ScAuSnS4 (space group Imma) | r²SCAN+D3(BJ)-ATM | E_f: -1.03 eV per atom
tetragonal Mg3LiCu2 (space group P4/mmm) | HSE06 hybrid DFT (remark: doubtful: it includes the strain energy of another functional's geometry) | E_f: -0.10 eV per atom